First-principles data

When an O atom (of a hydroxyl; neighbours Ga at 1.92 Å (which has 5 O), In at 2.10 Å (5 O); H at 0.971 Å; 0.97 Å from the defect) at interstitial H (charge +1; as a hydroxyl; nearest metals Ga at 2.4 Å, In at 2.6 Å, Ga at 3.1 Å, Ga at 3.2 Å and In at 3.2 Å) in amorphous In-Ga oxide (In:Ga = 1:2) (1 eV broadening, energy scale calibrated to ZnO's measured peak) is calculated with r2SCAN with half a core hole (remark: not checked against measurements; a learned potential made the glass; includes a lasting rearrangement of the glass), the O K-edge absorption cross section at the 1st of 2 peaks is 1.58 Mb and the O K-edge absorption cross section at the 2nd of 2 peaks is 0.46 Mb.
We ran r2SCAN + one-dimensional multiphonon theory with HSE06 coupling on Ti on Zn's site in zinc-blende ZnS [F-43m] (net spin 0 μB at charge +2 and 1 μB at charge +1) (remark: other routes probably dominate; such values missed their lab check badly, and real capture can be far faster) and found that its direct multiphonon hole capture cross-section at 300 K, charge state +1 is 2.1e-22 cm².
When the complex formed by a platinum substitutional and a gallium substitutional in diamond cubic silicon (charge 0, spin 1/2, about Cs symmetry, nucleus: Pt with 3 Si at 2.33 to 2.35 Å and 1 Ga at 2.50 Å, part of the defect and with the most spin) is calculated with r2SCAN on HSE06 geometries (remark: transition-metal guests' couplings missed their lab check; the orbital term is left out, and may be large; in a test radical the isotropic part was over 25% off the all-electron value), the ¹⁹⁵Pt dipolar hyperfine constant A$_{dip}$ (A$_∥$ = A$_{iso}$ + 2A_dip) is 253 MHz.
We ran rev-vdW-DF2 with HSE06 band edges on a cobalt interstitial in rhombohedral bismuth selenide (Δμ$_i$ = 0 for all elements, relative to the elemental phases) (remark: a lower state may be missing; not checked against measurements) and found that its formation energy for E$_F$ in the middle of the band gap is 0.90 eV and its q minimizing the formation energy E$_f$(q) at E$_F$ = E$_g$/2 above the VBM is 2 e.
We ran r2SCAN meta-GGA on a Zn atom (bonded to 4 O at 1.93 to 2.00 Å) in amorphous In-Ga-Zn oxide (In:Ga:Zn = 1:3:6) (defect-free, quenched sample 7) (remark: such values missed their lab check; a learned potential made the glass) and found that its nuclear quadrupole coupling constant C_Q of ⁶⁷Zn is -14.4 MHz and its EFG asymmetry parameter η is 0.68.
We ran TASK on interstitial H near the interface of amorphous La2O3 on amorphous SiO2 (1.6 Å into the amorphous La2O3 from interface 2, bonded to 1 La + 1 O at charge +1, bonded to 4 La at charge -1) (remark: one site in one model; includes a wider rearrangement of the stack; the H stays a proton, with its electrons on the stack's own atoms; not converged with the cell's size; its depth differs with its charge; the same calculation in HSE06 missed its lab check) and found that its effective Hubbard correlation energy U of the defect at charge 0 is -2.32 eV.
When an In atom (neighbours O at 1.99, 2.03, 2.07 and 2.22 Å; nearest metal Ga at 3.00 Å; 2.51 Å from the defect) at an O vacancy (charge +2; the missing O was bonded to 3 In; nearest metals In at 2.2 Å, In at 2.3 Å, In at 2.5 Å, In at 3.4 Å and In at 3.4 Å) in amorphous In-Ga oxide (In:Ga = 2:1) is calculated with HSE06 on r2SCAN geometries (remark: such values missed their lab check, which had only other elements; a learned potential made the glass), the ¹¹⁵In nuclear quadrupole coupling constant (C_Q) is 501 MHz and the EFG asymmetry parameter η is 0.36.
When F on O's site next to N on O's site in MgO [Fm-3m] (charge +1, spin 1/2, about C2 symmetry, nucleus: O with 6 Mg at 2.08 to 2.14 Å, 2.96 Å from the atom with the most spin, mean of 2 alike) is calculated with HSE06 hybrid DFT, the principal component of A(¹⁷O) with the smallest absolute value is 0.93 MHz, the oxygen-17 hyperfine interaction tensor eigenvalue with the middle absolute value is 0.93 MHz, the ¹⁷O HFC principal value A$_{ii}$ (greatest in magnitude) is -3.96 MHz and the core-polarization contribution to the ¹⁷O isotropic hyperfine coupling constant is 1.08 MHz.
When rutile TiO$_2$ codoped with 1 Be_Ti and 2 Sb_Ti per 16 f.u. (space group P1, fully optimized lattice, most stable atomic arrangement found) is calculated with DD-PBE0 on r2SCAN+rVV10 geometries (remark: not checked against measurements; the rutile cell is partly reconstructed; the rutile cell can't hold a distortion that may lower it), the computed energy gap is 3.37 eV.
When the complex formed by a substitutional calcium impurity at the aluminum site and a substitutional carbon impurity at the aluminum site in sapphire (alumina) (q = +1, S = 1/2, approximately C1 symmetry) is calculated with PBEsol on HSE06 geometries (remark: a lower, rearranged state exists), the total aluminum spin population is 0.00 electrons, the total carbon spin population is 0.00 electrons, the total calcium spin population is 0.01 electrons and the total oxygen spin population is 0.98 electrons.
When the etch reaction CuBr(s) + PMe3(g) → CuBr(PMe3)(g) of CuBr bulk [F-43m] is calculated with HSE06-D3(BJ)//r2SCAN+rVV10 (remark: only r2SCAN+rVV10 has a lab check's verdict), the overall reaction energy per atom removed is 0.33 eV.
We ran CCSD(T)//ωB97X-D3(BJ) on the gas-phase dissociative electron attachment e⁻ + BH(tBu)2 → BH(tBu) + tBu⁻ (remark: not checked against measurements) and found that its minimum energy thermochemically required for the reaction at 0 K is 4.03 eV.